compound, system, theory, remark, ¹⁷O quadrupole coupling constant (C_Q) [MHz], electric field gradient asymmetry parameter
amorphous InGaZnO4, "O atom (bonded to 1 In and 3 Zn; 2.70 Å from the defect) at interstitial H (charge -1; as H on metal; nearest metals Zn at 1.7 Å, In at 1.9 Å, Zn at 2.6 Å, Zn at 3.4 Å and Ga at 3.4 Å)", r²SCAN, such values missed their lab check; a learned potential made the glass; usually not the lowest form at this charge, 1.49, 0.69